Simulation summary

At the LAK with a full core hole on r²SCAN geometries level, an O atom (neighbours Ga at 1.87 Å (which has 4 O), Zn at 1.97 Å (4 O), Zn at 2.00 Å (4 O), Zn at 2.17 Å (4 O)) in amorphous Ga-Zn oxide (Ga:Zn = 1:2) (defect-free, quenched sample 1, 1 eV broadening, energy scale calibrated to ZnO's measured peak) (remark: such values missed their lab check; a learned potential made the glass) shows an E_onset (O K-edge, σ = 0.25 Mb) of 532.43 eV, an absorption-weighted mean photon energy ⟨E⟩ at the O K edge from 528 to 548 eV of 538.57 eV, a X-ray absorption peak energy E_p (O K edge, 1st of 3 peaks) of 534.1 eV, an O K-edge absorption peak energy (2nd of 3 peaks) of 538.6 eV and an O K-edge photoabsorption peak location (no. 3 of 3) of 543.3 eV. At the r²SCAN level, a Ga atom (neighbours O at 1.95, 1.95, 1.97 and 2.11 Å; H at 1.58 Å; nearest metal Zn at 2.87 Å; 1.58 Å from the defect) at an O vacancy holding two H (charge 0; as two H on metals; the missing O was bonded to 1 In, 1 Ga and 1 Zn; nearest metals Zn at 1.8 Å, Ga at 2.1 Å, In at 2.6 Å, Ga at 3.1 Å and Ga at 3.2 Å) in amorphous phase of In-Ga-Zn-O with 1:2:1 cation stoichiometry (remark: such values missed their lab check; a learned potential made the glass; the sign means little, as η is near 1) shows a ⁷¹Ga quadrupole coupling C_Q (eQV_zz/h) of 11.3 MHz and a quadrupole asymmetry parameter η of 1. According to ωB97M-V/SMD//B3LYP-D4, the first transition state in the aqueous cleavage of the Si-N bond of SiF2-NH in the ring SiF2NH(SiH2NH)3 (a cluster model of silicon nitride) by HF with H3O⁺ (3 further explicit waters, etchant at 1 mol/L, its parts already together, associative path; at this point: Si-F forms and 2 H transfers) has a WBI(Si–N_leaving) of 0.80, an IAO charge on the central Si atom of 1.94 e, an intrinsic atomic orbital (IAO) charge of the departing nitrogen of -1.20 e and a forming-bond Si–F Wiberg index of 0.14. At the HISS level, hydrogen interstitial (H_i) in amorphous In-Ti oxide with In:Ti = 5:1 (Fermi energy at E_C, chemical potential set by ½H2) (remark: a learned potential made the glass; not checked against measurements; single trapped electrons weren't searched, and may be lower in hybrids; some of its traps are shallow in r2SCAN, and may ionise in a larger cell) shows a standard deviation of the defect formation energy across sites (q = -1) of 0.38 eV. At the GGA-PBEsol level, an isolated Cr adatom at the A-type step (square microfacet) of Ag(111) (remark: the same calculation in r2SCAN+rVV10 missed its lab check on barriers) shows a migration barrier on the upper terrace, by hopping of 0.056 eV, a ledge diffusion barrier, hopping at the foot of the step of 0.313 eV, a step-descent barrier by hopping, from the upper step edge of 0.530 eV, a Schwoebel barrier for hopping over the step edge (descent saddle less terrace saddle) of 0.503 eV, a step-down diffusion barrier via atomic exchange, relative to the upper-edge site of 0.332 eV and an Ehrlich-Schwoebel (ES) barrier, exchange mechanism, as descent saddle minus terrace saddle of 0.305 eV. According to transition-state theory on PBEsol, a single Ir adatom on monolayer MoTe2 (remark: the same calculation in r2SCAN+rVV10 missed its lab check on barriers; the prefactor is assumed, and may be tenfold off) has a k_hop per path along the easiest direction (T = 25 °C) of 1.4e-07 s⁻¹, a k_hop per path along the easiest direction (T = 100 °C) of 0.0015 s⁻¹, a k_hop per path along the easiest direction (T = 250 °C) of 68 s⁻¹ and a k_hop per path along the easiest direction (T = 400 °C) of 28000 s⁻¹. At the HSE level, Ga on In's site next to a vacancy of In in bixbyite In2O3 (space group Ia-3) (in its lowest form at each charge) (remark: an unsure charge correction; not checked against measurements) shows a relaxation volume of the defect with charge -3, electron chemical potential at the VBM of 1.7 Å^3 and a ΔV_rel (q = -3, E_F = E_C) of -16.1 Å^3. At the transition-state theory on r²SCAN+rVV10 level, the reaction AsH3(g) → AsH2* + H* (dissociative adsorption; AsH2 goes to the Ga atom and H to the Sb atom) at two bonded surface atoms (bare Ga and bare Sb) on bare GaSb(110) (1.58 nm² slab cell) (remark: this method missed its lab check on barriers) shows a common logarithm of the barrier-crossing frequency per free site, in s⁻¹, from the gas at 1 Torr and 400 °C of -0.6, a common logarithm of the barrier-crossing frequency per free site, in s⁻¹, from the gas at 1 Torr and 550 °C of 0.1, a common logarithm of the barrier-crossing frequency per free site, in s⁻¹, from the gas at 1 Torr and 700 °C of 0.6, a log10(k/s⁻¹) from the adsorbed state at 400 °C of 5.1, a log10(k/s⁻¹) from the adsorbed state at 550 °C of 6.5 and a log10(k/s⁻¹) from the adsorbed state at 700 °C of 7.5. According to optB88-vdW on rev-vdW-DF2 geometries, an ordered monolayer of the thiol C10H5F17S (R-SH → RS* + H*, R = 1H,1H,2H,2H-perfluorodecyl, H* on a surface anion) on clean hexagonal La2O3(0001) slab (coverage 2.49 molecules nm⁻², 1 per surface cell) (remark: this kind of calculation missed its lab check; such changes were mostly too negative; includes a rearrangement of the surface) has a vacuum level shift ΔE_vac on coating, excluding band bending of 0.00 eV. At the r²SCAN + transition-state theory level, interstitial H in amorphous In-Ga-Zn oxide (In:Ga:Zn = 1:3:2) (168-atom sample no. 1) (remark: a learned potential made the glass; the activation energy is too high, to judge by measurements) shows a log₁₀(D / cm² s⁻¹) in charge state +1 at 100 °C of -18.7, a log₁₀(D / cm² s⁻¹) in charge state +1 at 200 °C of -15.1 and a log₁₀(D / cm² s⁻¹) in charge state +1 at 300 °C of -12.7. At the PBEsol ΔSCF on HSE06 geometries level, an O atom (bonded to 1 H at 0.98 Å and 2 Al at 1.77 to 1.81 Å; bonded to the added H; 4.9 Å into the amorphous Al2O3 from the interface at the Ga face (0001) of Al0.25Ga0.75N) at interstitial H (charge +1; 4.9 Å into the amorphous Al2O3 from the interface at the N face (000-1) of Al0.25Ga0.75N) in a stack of Al2O3/Al0.25Ga0.75N(0001) stack (remark: atoms' shifts narrowly missed their lab check; one small model of the interface; the glass has partly ordered) shows an O 1s core-level shift relative to the same atom in the defect-free structure of 2.94 eV, an O 1s initial-state shift referenced to the same atom without the defect of 2.31 eV and a final-state contribution to the O 1s core-level shift relative to the same atom without the defect of 0.63 eV. At the ωB97M-V//r²SCAN+rVV10 level, EtOH adsorbed on AlN(0001), with three F for every four top Al atoms (molecular adsorbate, areal density 1.00 nm⁻²) (remark: not checked against measurements; the slab has an unscreened polarization field; a bond of the surface opens) shows an adsorption energy, defined as E(adsorbate/surface) − E(surface) − E(free adsorbate) of -2.52 eV. According to r²SCAN + T-matrix and Boltzmann transport, chlorine at an interstitial site in alpha-GaN (defects of charge +1 at 1 × 10²⁰ cm⁻³, no scattering by free electrons or holes) (remark: this method missed its lab check on dopants that give free carriers; the defect's scattering is probably a little low) has a defect contribution to the mean phonon scattering rate at 1 THz of 1.8 ns⁻¹, a defect contribution to the mean phonon scattering rate at 1.5 THz of 22 ns⁻¹, a defect contribution to the mean phonon scattering rate at 2 THz of 190 ns⁻¹, a defect contribution to the mean phonon scattering rate at 3 THz of 53 ns⁻¹, a defect contribution to the mean phonon scattering rate at 4 THz of 83 ns⁻¹ and a defect contribution to the mean phonon scattering rate at 6 THz of 87 ns⁻¹. According to HSE, a gallium-on-arsenic antisite in zinc-blende GaAs (space group F-43m) (most stable geometry for each charge state) has a lowest principal value of the defect elastic dipole, q = -1, Fermi energy at the valence-band maximum (expansion positive) of -1.3 eV, an intermediate principal value of the elastic dipole tensor (positive = expansive) for charge state -1, Fermi level at the VBM of 4.4 eV and a largest principal value of the elastic dipole tensor in charge state -1 with the Fermi level at the VBM (positive for lattice expansion) of 4.4 eV. According to optB88-vdW//rev-vdW-DF2, Ta(CH3)3Cl2 adsorbed on Al-terminated Al3Ta(110) precovered with 17.2 H per nm² (1.4 nm² cell) (remark: the same calculation in rev-vdW-DF2 missed its lab check on clean surfaces; the surface itself rearranges; the layer rearranges into a higher form than its reference, and a lower one may exist; the search may have missed a lower arrangement of the layer; may include a further rebuilding of the surface) has an energy of adsorption (negative = exothermic) of -0.77 eV and a shift in adsorption energy vs. the clean surface (positive if weaker) of -0.11 eV. At the r²SCAN level, an O vacancy with added Cl near the interface of amorphous HfO2 on amorphous SiO2 (5.5 Å into the amorphous HfO2 from interface 1) (remark: one site in one model; includes a wider rearrangement of the stack; its depth differs with its charge; not checked against measurements) shows an energy released on binding a free Cl atom, with the Fermi level at the conduction-band minimum of amorphous HfO2 of 3.96 eV. At the HSE level, tungsten on the hafnium site in ordered Hf0.5Zr0.5O2 (space group Pc) (polar orthorhombic phase, Hf and Zr in alternate (001) planes, charge -1, spin 3/2, about C1 symmetry, nucleus: O with 2 Zr at 2.01 to 2.14 Å and 1 W at 2.06 Å, 2.06 Å from the atom with the most spin) (remark: the sign means little, as η is near 1) shows a C_Q(¹⁷O) of -2.24 MHz and a η of 0.92. At the G0W0@ωB97X-D3(BJ)//ωB97X-D3(BJ) level, gaseous ZnEt2(OMe2) (name: (dimethyl ether)diethylzinc) (remark: not checked against measurements) shows a BE of occupied level 14 (levels counted from the highest, degeneracies grouped) of 15.6 eV, a BE of occupied level 15 (levels counted from the highest, degeneracies grouped) of 15.6 eV, a BE of occupied level 16 (levels counted from the highest, degeneracies grouped) of 16.9 eV, a BE of occupied level 17 (levels counted from the highest, degeneracies grouped) of 17.0 eV, a BE of occupied level 18 (levels counted from the highest, degeneracies grouped) of 19.3 eV and a BE of occupied level 19 (levels counted from the highest, degeneracies grouped) of 19.5 eV. At the r²SCAN level, one impact of a neutral 50 eV Ar atom on pristine copper (111) surface (angle to normal: 55°, impact parameters: 1.26 Å and 0.38 Å (two top-layer Cu atoms), slab temperature: 0 K, time: at max. force on projectile) (remark: not checked against measurements; one trajectory, not a mean) shows an E_pot relative to the resting slab plus the isolated projectile of 13.04 eV. According to LC-ωPBE-D3(BJ)/SMD//B3LYP-D4, the aqueous cleavage of the Ge-O bond of Ge(GeH3)3-OGeH3 (a cluster model of germanium's native oxide) by HF with H3O⁺ (3 more waters included explicitly, 1 mol dm⁻³ etchant with its components already associated, proceeds associatively) (remark: this method missed its lab check) has a Δ‡G at 25 °C (greatest increase from the reactants or any preceding local minimum) of 14.1 kJ/mol and a log₁₀(k_TST/s⁻¹) per bond (25 °C, [preassociated etchant] = 1 M) of 10.3. At the LAK with a full core hole on r²SCAN geometries level, an O atom (neighbours Ga at 1.93 Å (which has 4 O), Ga at 1.96 Å (4 O), Ga at 1.97 Å (4 O), Ga at 2.13 Å (5 O); 2.21 Å from the defect) at an O vacancy (charge +2; the missing O was bonded to 2 Ga and 1 Zn; nearest metals Ga at 1.8 Å, Zn at 2.0 Å, Ga at 2.1 Å, Ga at 3.3 Å and Ga at 3.7 Å) in low-density amorphous structure of InGaZnO4 at 5.53 grams per cubic centimetre (1 eV broadening applied, energy calibrant: measured ZnO peak) (remark: such values missed their lab check; a learned potential made the glass) shows an E_onset (O K-edge, σ = 0.25 Mb) of 533.13 eV, an absorption-weighted mean photon energy ⟨E⟩ at the O K edge from 528 to 548 eV of 538.68 eV and an energy position E_max of the only O K-edge XAS maximum of 535.8 eV. According to r²SCAN+rVV10//rev-vdW-DF2, CH3OH adsorbed on Ru(0001) precovered with 5.9 CH3 per nm² (1.02 nm² cell) (remark: the same calculation in rev-vdW-DF2 missed its lab check on clean surfaces) has an energy of adsorption (negative = exothermic) of -0.57 eV and a shift in adsorption energy vs. the clean surface (positive if weaker) of 0.34 eV. At the r²SCAN level, gold at an interstitial site in zinc-blende InP (in the energetically most favorable arrangement on its migration route) (remark: a rival form or path lies close; this method missed its lab check) shows a lowest principal value of the defect elastic dipole, q = +1, Fermi energy at the valence-band maximum (expansion positive) of 8.1 eV, an intermediate principal value of the elastic dipole tensor (positive = expansive) for charge state +1, Fermi level at the VBM of 8.4 eV and a largest principal value of the elastic dipole tensor in charge state +1 with the Fermi level at the VBM (positive for lattice expansion) of 8.4 eV. According to RPBE//r²SCAN+rVV10, the reaction YCl3(NH3)2* + 3 H* (on O) → Y vacancy holding 3 H + YCl3(NH3)2(g) at a top Y atom (originally bonded to 5 O) on bare (111) facet of bixbyite-structured Y2O3 (lateral cell area of 1.94 nm²) (remark: not checked against measurements; a state may be metastable) has a desorption energy of the volatile etch product of 2.98 eV.